DFT results

[DFT (r2SCAN)] AsInPd5 (P4/mmm), (112) slab (remark: on (112), nearest to Pd): barrier to splitting adsorbed H2S in r2SCAN = 0.14 eV, energy of H2S's fragments side by side in r2SCAN = -1.19 eV, transition-state energy for splitting H2S in r2SCAN = -0.705 eV
[DFT (PBEsol)] InLa2O2 (I4/mmm), (001) slab: surface energy = 0.8 J/m2
[r2SCAN+rVV10] Cd5OS4 (I-4m2), neutral Cd vacancy: change of the net moment by a vacancy = 0.00 μB
[r2SCAN+U] CrVO4-type titanium(III) phosphate: formation energy = -2.9 eV/atom
[r2SCAN+rVV10] NaGe3SbTe5 (R3m), (10-14) surface (remark: may be polar): surface energy = 0.4 J/m2
[a hydrogen-like model (on r2SCAN+rVV10's band mass)] β-SnS (Cmcm), interstitial Mg (remark: a hydrogen-like estimate): defect's donor level, below the conduction-band bottom = 0.00 eV, defect's deepest level, from the nearer band edge = 0.00 eV
[DD-r2SCANH with spin-orbit coupling] wurtz-stannite Ag2CdGeS4: excess of the least direct gap over the band gap by DD-r2SCANH = 0.00 eV
[r2SCAN+rVV10] defect chalcopyrite mercury gallium selenide: volume = 26 Å³/atom
[r2SCAN+U] Ca3Co2Ge3O12 (Ia-3d): shear modulus = 67 GPa, Young's modulus = 174 GPa
[DFT (r2SCAN)] MoTe4Ti4 (I4/m): shear modulus = 31 GPa, Young's modulus = 76 GPa
[DD-r2SCANH with spin-orbit coupling] ordered AlSb0.5P0.5 (I-42d): excess of the least direct gap over the band gap by DD-r2SCANH = 0.00 eV
[DFT (r2SCAN)] InSm5Zn4 (P4/mmm), (110) slab: adsorption energy of whole NH3 in r2SCAN = -0.94 eV
[DFT (r2SCAN)] Mg3NiRh2 (Cmmm), (131) surface, no spin: work function = 4.2 eV
[learned potential, on a structure that it relaxed and DFT didn't] MnPdGe (P-62m), (11-21) surface: adsorption energy of H by a learned potential, on a structure that it relaxed and DFT didn't = -0.16 eV
[r2SCAN+D4] As2O3 (P21): shear modulus = 16 GPa, Young's modulus = 37 GPa; vs experimental value: As2O3 (amorphous): shear modulus 4.5 GPa, Young's modulus 11.9 GPa
[hybrid DFT (HSE06)] Ca4ZnO5 (I4): computed least direct gap = 5.00 eV